rev-vdW-DF2 gives atomic H coadsorbed with a pre-existing I adlayer (8.6 atoms nm⁻²) on Al-terminated Al3Ti(110) (1.4 nm² cell) (remark: the surface itself rearranges; the layer rearranges into a lower form than its reference; an adsorbed state may be short-lived; the search may have missed a lower arrangement of the layer; may include a further rebuilding of the surface) a smallest bond length between H of the adsorbate and Ti of the surface of 1.82 Å and a smallest bond length between H of the adsorbate and Al of the surface of 1.84 Å.